DFT results

crystal, case, functional, remark, result
amorphous phase of In-Ga-Zn-O with 1:2:1 cation stoichiometry, "O atom (neighbours Ga at 1.86 Å (which has 4 O), Ga at 1.86 Å (5 O), In at 2.25 Å (6 O)), non-defective cell, melt-quench realization 7, spectrum broadened by 1 eV, photon energies calibrated using the experimental ZnO peak", r²SCAN with half a core hole, not checked against measurements; a learned potential made the glass, "X-ray absorption cross-section σ at O K-edge peak 1 of 3 0.97 Mb; O K-edge XANES peak height (absolute cross section, 2nd of 3 peaks) 1.18 Mb; O K-edge NEXAFS cross section at the 3rd of 3 maxima 0.42 Mb"
amorphous In-Ga-Zn oxide (In:Ga:Zn = 3:2:1), "O atom (neighbours Ga at 1.88 Å (which has 5 O), Zn at 1.98 Å (4 O), In at 2.12 Å (6 O), Ga at 2.22 Å (5 O)), defect-free, quenched sample 4, 1 eV broadening, energy scale calibrated to ZnO's measured peak", LAK with a full core hole on r²SCAN geometries, not checked against measurements; a learned potential made the glass, "X-ray absorption cross-section σ at O K-edge peak 1 of 3 1.17 Mb; O K-edge XANES peak height (absolute cross section, 2nd of 3 peaks) 0.80 Mb; O K-edge NEXAFS cross section at the 3rd of 3 maxima 0.52 Mb"
reduced-density amorphous InGaZnO4 (ρ = 4.75 g cm⁻³), "O atom (neighbours Ga at 1.89 Å (which has 4 O), Ga at 1.91 Å (4 O), Zn at 1.95 Å (4 O); 2.12 Å from the defect) at an O vacancy (charge +2; the missing O was bonded to 2 In and 1 Ga; nearest metals Ga at 2.0 Å, In at 2.4 Å, Zn at 2.8 Å, Ga at 2.8 Å and In at 2.8 Å), 1 eV line broadening, absolute energy scale set by the measured peak of ZnO", LAK with a full core hole on r²SCAN geometries, not checked against measurements; a learned potential made the glass; includes a lasting rearrangement of the glass, "X-ray absorption cross-section σ at O K-edge peak 1 of 3 1.01 Mb; O K-edge XANES peak height (absolute cross section, 2nd of 3 peaks) 0.89 Mb; O K-edge NEXAFS cross section at the 3rd of 3 maxima 0.44 Mb"
amorphous phase of In-Ga-Zn-O with 1:1:2 cation stoichiometry, "O atom (neighbours Ga at 1.89 Å (which has 5 O), Zn at 2.05 Å (4 O), Zn at 2.15 Å (4 O), In at 2.16 Å (5 O)), non-defective cell, melt-quench realization 5, spectrum broadened by 1 eV, photon energies calibrated using the experimental ZnO peak", r²SCAN with a full core hole, not checked against measurements; a learned potential made the glass, "X-ray absorption cross-section σ at O K-edge peak 1 of 2 1.22 Mb; O K-edge XANES peak height (absolute cross section, 2nd of 2 peaks) 0.66 Mb"
amorphous In-Zn-O with In:Zn = 2:1, "O atom (neighbours In at 2.12 Å (which has 5 O), In at 2.13 Å (5 O), In at 2.42 Å (5 O), In at 2.49 Å (6 O); 2.44 Å from the defect) at an O vacancy (charge +2; the missing O was bonded to 4 In; nearest metals In at 2.4 Å, In at 2.4 Å, In at 2.7 Å, In at 2.9 Å and Zn at 3.6 Å), 1 eV line broadening, absolute energy scale set by the measured peak of ZnO", r²SCAN with a full core hole, not checked against measurements; a learned potential made the glass, "X-ray absorption cross-section σ at O K-edge peak 1 of 3 0.98 Mb; O K-edge XANES peak height (absolute cross section, 2nd of 3 peaks) 0.73 Mb; O K-edge NEXAFS cross section at the 3rd of 3 maxima 0.36 Mb"
amorphous Ga-Zn-O with Ga:Zn = 2:1, "O atom (neighbours Ga at 1.81 Å (which has 4 O), Ga at 1.83 Å (4 O), Zn at 2.04 Å (5 O)), non-defective cell, melt-quench realization 7, spectrum broadened by 1 eV, photon energies calibrated using the experimental ZnO peak", r²SCAN with half a core hole, not checked against measurements; a learned potential made the glass, "X-ray absorption cross-section σ at O K-edge peak 1 of 2 1.15 Mb; O K-edge XANES peak height (absolute cross section, 2nd of 2 peaks) 0.44 Mb"
amorphous Ga-Zn-O with Ga:Zn = 5:1, "O atom (neighbours Ga at 1.84 Å (which has 4 O), Ga at 1.89 Å (4 O), Ga at 1.92 Å (4 O); 2.33 Å from the defect) at an O vacancy (charge +2; the missing O was bonded to 3 Ga; nearest metals Ga at 1.9 Å, Ga at 2.2 Å, Ga at 2.3 Å, Ga at 3.0 Å and Ga at 3.5 Å), 1 eV line broadening, absolute energy scale set by the measured peak of ZnO", LAK with a full core hole on r²SCAN geometries, not checked against measurements; a learned potential made the glass, "X-ray absorption cross-section σ at O K-edge peak 1 of 2 1.26 Mb; O K-edge XANES peak height (absolute cross section, 2nd of 2 peaks) 0.87 Mb"
amorphous In-Ga-Zn oxide (In:Ga:Zn = 1:3:6), "O atom (neighbours Ga at 1.80 Å (which has 4 O), Zn at 1.94 Å (4 O), Zn at 1.99 Å (4 O)), defect-free, quenched sample 7, 1 eV broadening, energy scale calibrated to ZnO's measured peak", r²SCAN with a full core hole, not checked against measurements; a learned potential made the glass, "X-ray absorption cross-section σ at O K-edge peak 1 of 2 1.11 Mb; O K-edge XANES peak height (absolute cross section, 2nd of 2 peaks) 0.42 Mb"
amorphous In-Ga-Zn oxide (In:Ga:Zn = 10:1:1), "O atom (neighbours Zn at 2.02 Å (which has 5 O), In at 2.12 Å (6 O), In at 2.12 Å (5 O), In at 2.33 Å (6 O)), defect-free, quenched sample 5, 1 eV broadening, energy scale calibrated to ZnO's measured peak", r²SCAN with half a core hole, not checked against measurements; a learned potential made the glass, "X-ray absorption cross-section σ at O K-edge peak 1 of 2 0.75 Mb; O K-edge XANES peak height (absolute cross section, 2nd of 2 peaks) 1.26 Mb"
amorphous phase of In-Ga-Zn-O with 1:4:1 cation stoichiometry, "O atom (neighbours Ga at 1.84 Å (which has 4 O), Ga at 1.89 Å (5 O), Ga at 2.22 Å (5 O); 3.43 Å from the defect) at an O vacancy (charge 0; the missing O was bonded to 3 Ga; nearest metals Ga at 1.5 Å, Ga at 1.6 Å, Ga at 2.6 Å, Ga at 3.5 Å and Zn at 3.5 Å), 1 eV line broadening, absolute energy scale set by the measured peak of ZnO", r²SCAN with a full core hole, not checked against measurements; a learned potential made the glass, "X-ray absorption cross-section σ at O K-edge peak 1 of 4 0.98 Mb; O K-edge XANES peak height (absolute cross section, 2nd of 4 peaks) 0.85 Mb; O K-edge NEXAFS cross section at the 3rd of 4 maxima 0.84 Mb; photoabsorption cross-section σ at O K-edge peak 4 of 4 0.40 Mb"
amorphous In-Ga-O with In:Ga = 1:2, "O atom (of a hydroxyl; neighbours In at 2.13 Å (which has 6 O), In at 2.19 Å (5 O), In at 2.30 Å (6 O); H at 1.000 Å; 1.0 Å from the defect) at interstitial H (charge +1; as a hydroxyl; nearest metals Ga at 2.5 Å, In at 2.6 Å, In at 2.6 Å, In at 2.9 Å and In at 2.9 Å), 1 eV line broadening, absolute energy scale set by the measured peak of ZnO", r²SCAN with half a core hole, not checked against measurements; a learned potential made the glass; includes a lasting rearrangement of the glass, "X-ray absorption cross-section σ at O K-edge peak 1 of 3 0.64 Mb; O K-edge XANES peak height (absolute cross section, 2nd of 3 peaks) 1.24 Mb; O K-edge NEXAFS cross section at the 3rd of 3 maxima 1.29 Mb"
amorphous Ga-Zn oxide (Ga:Zn = 1:2), "O atom (neighbours Ga at 1.87 Å (which has 4 O), Ga at 1.91 Å (4 O), Ga at 2.01 Å (5 O), Zn at 2.37 Å (4 O); 2.94 Å from the defect) at an O vacancy (charge 0; the missing O was bonded to 1 Ga and 2 Zn; nearest metals Ga at 1.5 Å, Zn at 1.5 Å, Zn at 1.9 Å, Ga at 3.0 Å and Zn at 3.3 Å), 1 eV broadening, energy scale calibrated to ZnO's measured peak", r²SCAN with a full core hole, not checked against measurements; a learned potential made the glass, "X-ray absorption cross-section σ at O K-edge peak 1 of 3 1.43 Mb; O K-edge XANES peak height (absolute cross section, 2nd of 3 peaks) 0.84 Mb; O K-edge NEXAFS cross section at the 3rd of 3 maxima 0.53 Mb"
amorphous phase of In-Ga-Zn-O with 1:3:2 cation stoichiometry, "O atom (of a hydroxyl; neighbours Ga at 1.95 Å (which has 5 O), Ga at 1.99 Å (5 O); H at 0.974 Å; 0.97 Å from the defect) at interstitial H (charge +1; as a hydroxyl; nearest metals Ga at 2.5 Å, Ga at 2.5 Å, Ga at 3.3 Å, Zn at 3.4 Å and Ga at 3.5 Å), 1 eV line broadening, absolute energy scale set by the measured peak of ZnO", LAK with a full core hole on r²SCAN geometries, not checked against measurements; a learned potential made the glass, "X-ray absorption cross-section σ at O K-edge peak 1 of 2 1.61 Mb; O K-edge XANES peak height (absolute cross section, 2nd of 2 peaks) 0.49 Mb"
amorphous In-Zn oxide (In:Zn = 1:2), "O atom (neighbours Zn at 1.95 Å (which has 4 O), Zn at 1.97 Å (4 O), In at 2.17 Å (5 O), In at 2.48 Å (6 O)), defect-free, quenched sample 6, 1 eV broadening, energy scale calibrated to ZnO's measured peak", r²SCAN with a full core hole, not checked against measurements; a learned potential made the glass, "X-ray absorption cross-section σ at O K-edge peak 1 of 2 0.84 Mb; O K-edge XANES peak height (absolute cross section, 2nd of 2 peaks) 0.79 Mb"
Ga2O3 in the amorphous phase, "O atom (neighbours Ga at 1.85 Å (which has 4 O), Ga at 1.92 Å (5 O), Ga at 1.95 Å (5 O)), non-defective cell, melt-quench realization 8, spectrum broadened by 1 eV, photon energies calibrated using the experimental ZnO peak", r²SCAN with a full core hole, not checked against measurements; a learned potential made the glass, "X-ray absorption cross-section σ at O K-edge peak 1 of 3 1.18 Mb; O K-edge XANES peak height (absolute cross section, 2nd of 3 peaks) 0.68 Mb; O K-edge NEXAFS cross section at the 3rd of 3 maxima 0.63 Mb"
amorphous phase of In-Ga-Zn-O with 2:1:3 cation stoichiometry, "O atom (neighbours Ga at 1.79 Å (which has 4 O), In at 2.13 Å (5 O), In at 2.17 Å (4 O); 2.68 Å from the defect) at an O vacancy (charge 0; the missing O was bonded to 1 In, 2 Ga and 1 Zn; nearest metals Ga at 1.5 Å, In at 1.9 Å, Zn at 2.0 Å, Ga at 2.4 Å and In at 3.2 Å), 1 eV line broadening, absolute energy scale set by the measured peak of ZnO", r²SCAN with a full core hole, not checked against measurements; a learned potential made the glass, "X-ray absorption cross-section σ at O K-edge peak 1 of 4 1.01 Mb; O K-edge XANES peak height (absolute cross section, 2nd of 4 peaks) 0.64 Mb; O K-edge NEXAFS cross section at the 3rd of 4 maxima 0.82 Mb; photoabsorption cross-section σ at O K-edge peak 4 of 4 0.50 Mb"